Simulation summary

[DD-r2SCAN] 4H-CSi (P63mc), F-Si pair (F(i)–Si(C)), on the hexagonal site of C, net spin 1 μB at charge 0 and 0 μB at charge -1 (remark: one charge is never the lowest (negative U); such values missed their lab check): vertical PL energy, conduction band electron captured by the defect at q = 0 = 1.44 eV, vertical absorption energy for exciting an electron from the defect at charge -1 to the conduction band = 2.75 eV, vertical emission energy for recombination of a valence band hole with the defect in charge state -1 = 0.75 eV, vertical excitation energy from the VBM to the defect level, initial charge state 0 = 2.07 eV